{"compound": "KCeSiS4", "space_group": "No. 4", "system": "P substitutional on S (site 2 of 4), 12.5% P", "method": "GGA-PBEsol", "total magnetic moment per cell [μB]": 1, "largest single-site spin moment (m_max) [μB]": 0.566}
{"compound": "BaMg2As2O8", "space_group": "No. 148", "system": "Mo substitutional on As, 1 in 8", "method": "N12", "total magnetic moment per cell [μB]": 1.001, "largest single-site spin moment (m_max) [μB]": 0.715}
{"compound": "delafossite YCuO2", "space_group": "No. 166", "system": "As substitutional on O, 1 in 14", "method": "r²SCAN+D3(BJ)", "total magnetic moment per cell [μB]": 1, "largest single-site spin moment (m_max) [μB]": 0.217}
{"compound": "rhombohedral BiFeO3", "system": "Pd substitutional on Fe, 1 in 6", "method": "vdW-DF-cx", "total magnetic moment per cell [μB]": 4, "largest single-site spin moment (m_max) [μB]": 3.619}
{"compound": "Sr2CuInO3S", "space_group": "No. 129", "system": "K substitutional on Sr (4-fold site), 1 in 8", "method": "r2SCAN meta-GGA", "remark": "doubtful", "total magnetic moment per cell [μB]": 0.235, "largest single-site spin moment (m_max) [μB]": 0.033}
{"compound": "potassium barium vanadium fluoride KBaVF6", "space_group": "No. 156", "system": "neutral interstitial Li atom, 27-atom cell", "method": "PBEsol+U", "total magnetic moment per cell [μB]": 7, "largest single-site spin moment (m_max) [μB]": 2.327}
{"compound": "Ca2RuAg3O6", "space_group": "C2/m", "system": "Zn substituting for Ag (3-fold site), 1 in 9", "method": "HSE06 hybrid DFT", "remark": "not the ground state", "total magnetic moment per cell [μB]": 8, "largest single-site spin moment (m_max) [μB]": 2.171}
{"compound": "Li6CuB4O10", "space_group": "No. 1", "system": "neutral O-site vacancy (site 4 of 10), 42-atom cell", "method": "BEEF-vdW", "total magnetic moment per cell [μB]": 0.000, "largest single-site spin moment (m_max) [μB]": 0.000}
{"compound": "Np-Al compound NpAl3", "space_group": "No. 221", "system": "La substitutional on Np, 1 in 8", "method": "r2SCAN meta-GGA", "remark": "doubtful: the moment doesn't fit the electron count, so bands are partly filled on this k-mesh", "total magnetic moment per cell [μB]": 3.459, "largest single-site spin moment (m_max) [μB]": 3.511}
{"compound": "kesterite Cu2ZnSnSe4", "system": "Mo substitutional on Sn, 1 in 4", "method": "r2SCAN meta-GGA", "total magnetic moment per cell [μB]": 2, "largest single-site spin moment (m_max) [μB]": 1.501}
{"compound": "NiO", "space_group": "R-3m", "system": "Si substituting for O, 1 in 32", "method": "AK13", "total magnetic moment per cell [μB]": 0.001, "largest single-site spin moment (m_max) [μB]": 1.529}
{"compound": "ordered Cs1.5Rb0.5KSb", "space_group": "No. 156", "system": "Ba substitutional on K (site 1 of 2), 1 in 8", "method": "r2SCAN meta-GGA", "remark": "doubtful: the moment doesn't fit the electron count, so bands are partly filled on this k-mesh", "total magnetic moment per cell [μB]": 0.750, "largest single-site spin moment (m_max) [μB]": 0.130}